Sc3InGa2N6 (P2/m) by DFT (PBEsol) => mean nearest-neighbour (NN) distance of indium for a coordination number of 6 2.263 angstrom, mean nearest-neighbour (NN) distance of gallium for a coordination number of 6 2.200 angstrom
orthorhombic Y3InAs2Br6 (Fmmm) by DFT (PBEsol) => mean nearest-neighbour (NN) distance of indium for a coordination number of 6 2.846 angstrom